Computed values

1. Sc$_{3}$AsS$_{3}$ [P2$_{1}$/m]: HISS+SOC cell volume per atom 20.4 Å³ per atom
2. Mn$_{6}$Bi$_{2}$P (manganese bismuth phosphide) [P$\bar{6}$2m], moments aligned ferromagnetically: DFT-PBEsol cell volume per atom 15.1 Å³ per atom